We ran optB88-vdW on Ba2CaZn3O3S3 (R3) (-3% biaxial strain in the (0001) plane) and found that its calculated VBM–CBM gap is 2.7 eV.